Task: estimate the PBE result for Be3HgO4 [I-42m].
Answer: stiffness matrix element C33 209.2 GPa, stiffness matrix element C44 89.45 GPa, Poisson's ratio (Voigt–Reuss–Hill average) 0.301, longitudinal wave speed cL in a polycrystal 6.342 km s⁻¹, polycrystalline transverse sound velocity 3.385 km s⁻¹ and Debye temperature derived from elastic moduli 537.1 K

Task: estimate the revTPSS result for TaNbN2 [P3m1].
Answer: near-Fermi-level density of states (DOS, window half-width ≈ 0.4 eV) 0.297 states/eV per atom

Q: What does PBE give for In2As2AlP5 [#160] (remark: doubtful: it includes the strain energy of another functional's geometry)?
A: The formation enthalpy is -0.1 eV per atom.

Q: What does HSE06 give for TlCuZrN2 [#115] (at the lattice parameters of TlCuTiN2)?
A: The calculated band gap Eg is 0.6 eV.

Q: What does PBEsol give for TiVGe2 [#25]?
A: The near-Fermi-level density of states (DOS, window half-width ≈ 0.2 eV) is 0.669 states/eV per atom and the Fermi-surface average of vF is 3.910 10⁵ m/s.

Q: What does LAK give for MoReTe4 [#187] (remark: doubtful: it includes the strain energy of another functional's geometry)?
A: The formation enthalpy is 0.0 eV per atom.

Task: estimate the PET-OMat-S (machine-learned potential) result for Ba3ZrTi2O9 [#25] (+3.38% [010]/[100] shear strain).
Answer: strain energy per atom 1.343 meV per atom and σ_shear 3.311 GPa

Task: estimate the PBE result for MgPb2SSe2 [#164] (remark: without LO-TO splitting).
Answer: highest Γ-point phonon frequency 247 1/cm